DFT results

compound, case, method, remark, result
hydrogen-terminated Si(001)-2×1 surface with SB steps in the rebonded configuration, "reaction SiCl2(g) + H* → SiHCl2* (insertion in a surface bond) at a surface Si atom that is rebonded to a step, 4.73 nm² supercell", RPBE//r2SCAN+rVV10, not checked against measurements, adsorption energy before reaction (negative if bound) 0.20 eV; reaction energy (from the separated reactants to the product) -1.21 eV
amorphous SiO2 with 4.1 Si-CH3 per nm², "etch step (*O)3Si(CH3) + H2O(g) → (*O)2Si(CH3)(OH) + *OH (H2O breaking the Si-O back bond), at the Si that starts bonded to O at 1.61, O at 1.64, O at 1.66 and C at 1.84 Å, whose 1.66 Å bond breaks, 1.45 nm² cell", HSE06-D3(BJ)//r2SCAN+rVV10, not checked against measurements; one patch of a glass that a learned potential made; one site of one small amorphous model, "adsorption energy before reaction (negative if bound) -0.40 eV; reaction energy (from the separated reactants to the product, at the best site found) -1.37 eV"